crystal & symmetry & case & functional & elastic shear modulus [GPa] & E [GPa] \\
\hline
orthorhombic ScOsBe2B2 & Cmmm, orthorhombic & treated as non-magnetic & r2SCAN & 90 & 231 \\